{"formula": "ZrRhSi", "sg": "No. 11", "xc": "DFT-r2SCAN", "ωp [eV]": 2.74, "vF,rms [×10⁵ m/s]": 2.82, "bulk resistivity × electron mean free path [×10⁻¹⁶ Ω m²]": 20.3, "lowest Drude plasma frequency [eV]": 1.54, "largest intraband plasma frequency [eV]": 4.07, "best-axis ρλ [×10⁻¹⁶ Ω m²]": 10.1}
{"formula": "Sc5NiAu4", "sg": "No. 123", "xc": "DFT-r2SCAN", "ωp [eV]": 5.32, "vF,rms [×10⁵ m/s]": 5.84, "bulk resistivity × electron mean free path [×10⁻¹⁶ Ω m²]": 10.5, "lowest Drude plasma frequency [eV]": 4.51, "largest intraband plasma frequency [eV]": 5.68, "best-axis ρλ [×10⁻¹⁶ Ω m²]": 9.14}
{"formula": "NiS", "sg": "P42/mnm", "xc": "DFT-r2SCAN", "ωp [eV]": 4.13, "vF,rms [×10⁵ m/s]": 3.97, "bulk resistivity × electron mean free path [×10⁻¹⁶ Ω m²]": 12.3, "lowest Drude plasma frequency [eV]": 3.36, "largest intraband plasma frequency [eV]": 5.34, "best-axis ρλ [×10⁻¹⁶ Ω m²]": 7.31}
{"formula": "Ba3Ir4Ge4", "sg": "No. 217", "xc": "DFT-r2SCAN", "ωp [eV]": 2.72, "vF,rms [×10⁵ m/s]": 3.41, "bulk resistivity × electron mean free path [×10⁻¹⁶ Ω m²]": 24.1}
{"formula": "YbCo2Al8", "sg": "No. 55", "xc": "DFT-r2SCAN", "ωp [eV]": 2.47, "vF,rms [×10⁵ m/s]": 3.98, "bulk resistivity × electron mean free path [×10⁻¹⁶ Ω m²]": 34.9, "lowest Drude plasma frequency [eV]": 1.15, "largest intraband plasma frequency [eV]": 3.84, "best-axis ρλ [×10⁻¹⁶ Ω m²]": 15.9}
{"formula": "AgAu5Ge", "sg": "No. 123", "xc": "DFT-r2SCAN", "ωp [eV]": 7.41, "vF,rms [×10⁵ m/s]": 11.8, "bulk resistivity × electron mean free path [×10⁻¹⁶ Ω m²]": 10.8, "lowest Drude plasma frequency [eV]": 7.29, "largest intraband plasma frequency [eV]": 7.47, "best-axis ρλ [×10⁻¹⁶ Ω m²]": 10.6}
{"formula": "Ta6NiRu5", "sg": "No. 71", "xc": "DFT-r2SCAN", "ωp [eV]": 4.23, "vF,rms [×10⁵ m/s]": 3.58, "bulk resistivity × electron mean free path [×10⁻¹⁶ Ω m²]": 11.1, "lowest Drude plasma frequency [eV]": 4.04, "largest intraband plasma frequency [eV]": 4.46, "best-axis ρλ [×10⁻¹⁶ Ω m²]": 9.48}
{"formula": "Ba6Si2Sb", "sg": "No. 71", "xc": "DFT-r2SCAN", "ωp [eV]": 1.05, "vF,rms [×10⁵ m/s]": 2.24, "bulk resistivity × electron mean free path [×10⁻¹⁶ Ω m²]": 112, "lowest Drude plasma frequency [eV]": 0.88, "largest intraband plasma frequency [eV]": 1.31, "best-axis ρλ [×10⁻¹⁶ Ω m²]": 72.1}
{"formula": "In3Sb2", "sg": "No. 164", "xc": "r2SCAN+rVV10", "ωp [eV]": 4.39, "vF,rms [×10⁵ m/s]": 8.15, "bulk resistivity × electron mean free path [×10⁻¹⁶ Ω m²]": 22.0, "lowest Drude plasma frequency [eV]": 3.55, "largest intraband plasma frequency [eV]": 4.75, "best-axis ρλ [×10⁻¹⁶ Ω m²]": 19.1}
{"formula": "CoNi15Zn4", "sg": "P4/mmm", "xc": "DFT-r2SCAN", "ωp [eV]": 4.66, "vF,rms [×10⁵ m/s]": 3.76, "bulk resistivity × electron mean free path [×10⁻¹⁶ Ω m²]": 10.8, "lowest Drude plasma frequency [eV]": 4.07, "largest intraband plasma frequency [eV]": 4.93, "best-axis ρλ [×10⁻¹⁶ Ω m²]": 9.39}
{"formula": "Ca2AgGe2Si", "sg": "No. 69", "xc": "DFT-r2SCAN", "ωp [eV]": 1.94, "vF,rms [×10⁵ m/s]": 4.58, "bulk resistivity × electron mean free path [×10⁻¹⁶ Ω m²]": 62.9, "lowest Drude plasma frequency [eV]": 1.54, "largest intraband plasma frequency [eV]": 2.27, "best-axis ρλ [×10⁻¹⁶ Ω m²]": 47.5}
{"formula": "Ba2Au3Si", "sg": "Pmm2", "xc": "DFT-r2SCAN", "ωp [eV]": 3.06, "vF,rms [×10⁵ m/s]": 4.41, "bulk resistivity × electron mean free path [×10⁻¹⁶ Ω m²]": 25.2, "lowest Drude plasma frequency [eV]": 2.25, "largest intraband plasma frequency [eV]": 3.95, "best-axis ρλ [×10⁻¹⁶ Ω m²]": 17.5}
{"formula": "Zr4NbRh3", "sg": "No. 123", "xc": "DFT-r2SCAN", "ωp [eV]": 4.19, "vF,rms [×10⁵ m/s]": 4.00, "bulk resistivity × electron mean free path [×10⁻¹⁶ Ω m²]": 12.0, "lowest Drude plasma frequency [eV]": 2.49, "largest intraband plasma frequency [eV]": 4.81, "best-axis ρλ [×10⁻¹⁶ Ω m²]": 9.18}
{"formula": "ordered Mg2RhGe0.5Si0.5", "sg": "No. 187", "xc": "DFT-r2SCAN", "ωp [eV]": 5.16, "vF,rms [×10⁵ m/s]": 9.01, "bulk resistivity × electron mean free path [×10⁻¹⁶ Ω m²]": 17.7, "lowest Drude plasma frequency [eV]": 1.16, "largest intraband plasma frequency [eV]": 6.27, "best-axis ρλ [×10⁻¹⁶ Ω m²]": 12.2}
{"formula": "La6Ir3Te", "sg": "No. 11", "xc": "DFT-r2SCAN", "ωp [eV]": 1.80, "vF,rms [×10⁵ m/s]": 2.42, "bulk resistivity × electron mean free path [×10⁻¹⁶ Ω m²]": 39.7, "lowest Drude plasma frequency [eV]": 1.34, "largest intraband plasma frequency [eV]": 2.27, "best-axis ρλ [×10⁻¹⁶ Ω m²]": 26.4}
{"formula": "Zr2Ni2Zn", "sg": "No. 71", "xc": "DFT-r2SCAN", "ωp [eV]": 3.94, "vF,rms [×10⁵ m/s]": 3.34, "bulk resistivity × electron mean free path [×10⁻¹⁶ Ω m²]": 11.8, "lowest Drude plasma frequency [eV]": 2.99, "largest intraband plasma frequency [eV]": 4.86, "best-axis ρλ [×10⁻¹⁶ Ω m²]": 9.07}
{"formula": "SmPdSi", "sg": "No. 62", "xc": "DFT-r2SCAN", "ωp [eV]": 3.62, "vF,rms [×10⁵ m/s]": 4.13, "bulk resistivity × electron mean free path [×10⁻¹⁶ Ω m²]": 16.6, "lowest Drude plasma frequency [eV]": 3.16, "largest intraband plasma frequency [eV]": 4.40, "best-axis ρλ [×10⁻¹⁶ Ω m²]": 10.8}
{"formula": "Sr3Sn2Ge2", "sg": "No. 71", "xc": "DFT-r2SCAN", "ωp [eV]": 3.38, "vF,rms [×10⁵ m/s]": 5.76, "bulk resistivity × electron mean free path [×10⁻¹⁶ Ω m²]": 26.3, "lowest Drude plasma frequency [eV]": 1.92, "largest intraband plasma frequency [eV]": 4.88, "best-axis ρλ [×10⁻¹⁶ Ω m²]": 14.0}
{"formula": "Nb6MoRh", "sg": "No. 200", "xc": "DFT-r2SCAN", "ωp [eV]": 3.93, "vF,rms [×10⁵ m/s]": 3.61, "bulk resistivity × electron mean free path [×10⁻¹⁶ Ω m²]": 12.3}
{"formula": "Sr4MgAu", "sg": "No. 11", "xc": "DFT-r2SCAN", "ωp [eV]": 2.19, "vF,rms [×10⁵ m/s]": 3.02, "bulk resistivity × electron mean free path [×10⁻¹⁶ Ω m²]": 33.6, "lowest Drude plasma frequency [eV]": 1.91, "largest intraband plasma frequency [eV]": 2.49, "best-axis ρλ [×10⁻¹⁶ Ω m²]": 25.8}
{"formula": "Zr6IrBi2", "sg": "No. 189", "xc": "DFT-r2SCAN", "ωp [eV]": 3.30, "vF,rms [×10⁵ m/s]": 4.00, "bulk resistivity × electron mean free path [×10⁻¹⁶ Ω m²]": 18.4, "lowest Drude plasma frequency [eV]": 1.97, "largest intraband plasma frequency [eV]": 5.00, "best-axis ρλ [×10⁻¹⁶ Ω m²]": 8.26}
{"formula": "NiIn3", "sg": "No. 62", "xc": "DFT-r2SCAN", "ωp [eV]": 5.11, "vF,rms [×10⁵ m/s]": 7.63, "bulk resistivity × electron mean free path [×10⁻¹⁶ Ω m²]": 15.2, "lowest Drude plasma frequency [eV]": 4.75, "largest intraband plasma frequency [eV]": 5.51, "best-axis ρλ [×10⁻¹⁶ Ω m²]": 12.9}
{"formula": "Ga7Sn", "sg": "No. 139", "xc": "DFT-r2SCAN", "ωp [eV]": 10.98, "vF,rms [×10⁵ m/s]": 15.8, "bulk resistivity × electron mean free path [×10⁻¹⁶ Ω m²]": 6.69, "lowest Drude plasma frequency [eV]": 10.39, "largest intraband plasma frequency [eV]": 11.27, "best-axis ρλ [×10⁻¹⁶ Ω m²]": 6.32}
{"formula": "Fe2RhPd", "sg": "P4/mmm", "xc": "DFT-r2SCAN", "ωp [eV]": 6.15, "vF,rms [×10⁵ m/s]": 5.06, "bulk resistivity × electron mean free path [×10⁻¹⁶ Ω m²]": 8.77, "lowest Drude plasma frequency [eV]": 5.86, "largest intraband plasma frequency [eV]": 6.68, "best-axis ρλ [×10⁻¹⁶ Ω m²]": 7.62}
{"formula": "YScIn2", "sg": "No. 47", "xc": "DFT-r2SCAN", "ωp [eV]": 3.55, "vF,rms [×10⁵ m/s]": 4.57, "bulk resistivity × electron mean free path [×10⁻¹⁶ Ω m²]": 20.3, "lowest Drude plasma frequency [eV]": 3.11, "largest intraband plasma frequency [eV]": 4.07, "best-axis ρλ [×10⁻¹⁶ Ω m²]": 16.7}
{"formula": "Pd5Pt4", "sg": "No. 139", "xc": "DFT-r2SCAN", "ωp [eV]": 7.81, "vF,rms [×10⁵ m/s]": 5.01, "bulk resistivity × electron mean free path [×10⁻¹⁶ Ω m²]": 4.71, "lowest Drude plasma frequency [eV]": 7.59, "largest intraband plasma frequency [eV]": 8.22, "best-axis ρλ [×10⁻¹⁶ Ω m²]": 4.08}
{"formula": "CaScAg2", "sg": "No. 123", "xc": "DFT-r2SCAN", "ωp [eV]": 5.03, "vF,rms [×10⁵ m/s]": 5.25, "bulk resistivity × electron mean free path [×10⁻¹⁶ Ω m²]": 10.8, "lowest Drude plasma frequency [eV]": 4.48, "largest intraband plasma frequency [eV]": 5.28, "best-axis ρλ [×10⁻¹⁶ Ω m²]": 10.3}
{"formula": "La3PtIn11", "sg": "No. 123", "xc": "DFT-r2SCAN", "ωp [eV]": 4.32, "vF,rms [×10⁵ m/s]": 6.57, "bulk resistivity × electron mean free path [×10⁻¹⁶ Ω m²]": 18.8, "lowest Drude plasma frequency [eV]": 2.87, "largest intraband plasma frequency [eV]": 4.89, "best-axis ρλ [×10⁻¹⁶ Ω m²]": 15.1}
{"formula": "CuAu2Zn4", "sg": "No. 166", "xc": "DFT-r2SCAN", "ωp [eV]": 7.41, "vF,rms [×10⁵ m/s]": 11.1, "bulk resistivity × electron mean free path [×10⁻¹⁶ Ω m²]": 10.6, "lowest Drude plasma frequency [eV]": 6.11, "largest intraband plasma frequency [eV]": 7.98, "best-axis ρλ [×10⁻¹⁶ Ω m²]": 9.44}
{"formula": "ZrTaRh2", "sg": "Amm2", "xc": "DFT-r2SCAN", "ωp [eV]": 4.08, "vF,rms [×10⁵ m/s]": 3.85, "bulk resistivity × electron mean free path [×10⁻¹⁶ Ω m²]": 12.6, "lowest Drude plasma frequency [eV]": 2.95, "largest intraband plasma frequency [eV]": 5.00, "best-axis ρλ [×10⁻¹⁶ Ω m²]": 8.88}
{"formula": "NbWMo", "sg": "No. 107", "xc": "DFT-r2SCAN", "ωp [eV]": 6.99, "vF,rms [×10⁵ m/s]": 9.13, "bulk resistivity × electron mean free path [×10⁻¹⁶ Ω m²]": 9.52, "lowest Drude plasma frequency [eV]": 6.36, "largest intraband plasma frequency [eV]": 7.28, "best-axis ρλ [×10⁻¹⁶ Ω m²]": 8.73}
{"formula": "Y4SiTeS2", "sg": "No. 10", "xc": "DFT-r2SCAN", "ωp [eV]": 3.66, "vF,rms [×10⁵ m/s]": 6.30, "bulk resistivity × electron mean free path [×10⁻¹⁶ Ω m²]": 24.2, "lowest Drude plasma frequency [eV]": 2.90, "largest intraband plasma frequency [eV]": 4.24, "best-axis ρλ [×10⁻¹⁶ Ω m²]": 19.1}